Computed values

InAs (space group F-43m), [221] tensile deformation with full transverse and shear relaxation; RPBE (remark: the same calculation in r2SCAN missed its lab check); ideal tensile strength (ITS, first local maximum in true stress) 7.40 GPa
BaZrO3 (space group Pm-3m), cubic perovskite, ideal tensile test along [111], cell free to relax under zero stress in the other components; r2SCAN (remark: this method missed its lab check; in r2SCAN an instability sets in before the peak); ideal tensile strength (ITS, first local maximum in true stress) 55.7 GPa; ideal strength to Young's modulus ratio 0.242
TaN (space group P-62m), ε phase, uniaxial tension along [2-1-10], other stresses relaxed; RPBE (remark: the same calculation in r2SCAN missed its lab check); ideal tensile strength (ITS, first local maximum in true stress) 51.2 GPa
Ru (space group P6_3/mmc), ordered alloy formed by replacing 1 out of every 16 Ru atoms with Hf, neutral Ru15Hf supercell, space group P-6m2, uniaxial tension along [0001], all other stress components relaxed; r2SCAN (remark: not checked against measurements; run without spin, though a magnetic state lies lower at the highest stress; earlier instabilities weren't tested; the pure host has one before its peak); ideal tensile strength (ITS, first local maximum in true stress) 34.1 GPa; critical engineering strain εc at peak tensile stress 12.5 %; Δσ_ideal/σ_ideal(pure host) -24.9 %